[r2SCAN] Ta4Nb3 [P6/mmm, #191], -3.6% (0001) biaxial strain: strain along the (0001) plane normal = 2.766 %
[r2SCAN] W2GaC [R3m, #160], +1.2% (0001) biaxial strain: strain along the (0001) plane normal = -1.400 %
[r2SCAN] Sr2Au3Ge [R-3m, #166], +0.75% (0001) biaxial strain: strain along the (0001) plane normal = -0.670 %
[r2SCAN+D3(BJ)] TiMo3S2Se6 [P3m1, #156], -4.5% (0001) biaxial strain: strain along the (0001) plane normal = 2.026 %